First-principles data

compound & space group & system & theory & remark & result \\
\hline
NiW & R-3m & - & PW91 & - & DOS within ~0.2 eV of EF 1.081 states/eV per atom; average Fermi velocity 4.328 10⁵ m/s \\
monoclinic Pd3CoB4 & Pm & with the lattice vectors of Fe3CoB4 & WC & - & DOS within ~0.2 eV of EF 0.407 states/eV per atom \\
rhombohedral In4C2Ge & R3m & under 4 GPa & r2SCAN+rVV10 & - & DOS within ~0.2 eV of EF 0.283 states/eV per atom \\
orthorhombic TiNbCu4Al2 & Pmm2 & - & PBEsol & - & DOS within ~0.2 eV of EF 0.740 states/eV per atom \\
CoAg2Cu & R3m & - & LDA & - & DOS within ~0.2 eV of EF 0.789 states/eV per atom; average Fermi velocity 3.924 10⁵ m/s; spin polarization ratio near the Fermi energy -60.74 %; largest on-site spin moment 1.543 μB \\
tetragonal Mn3Co3Pt2 & P4mm & - & PBE & not the ground state & DOS within ~0.2 eV of EF 0.951 states/eV per atom; spin polarization ratio near the Fermi energy -34.69 %; largest on-site spin moment 3.473 μB \\
tetragonal Pb2HgSn2Te5 & P4mm & (001) biaxial strain, ε = +1% & PBEsol & doubtful: the k-mesh, or the interpolation on it, may be too coarse & DOS within ~0.2 eV of EF 0.321 states/eV per atom; E_strained − E_unstrained 2.142 meV/atom; average in-plane stress (σxx + σyy)/2 (tensile > 0) 1.103 GPa \\
cubic Hf3InN4 & Pm-3m & - & PBEsol & doubtful: the average over energy may be far from the value at the Fermi level itself, and can even change the other way & DOS within ~0.2 eV of EF 0.274 states/eV per atom \\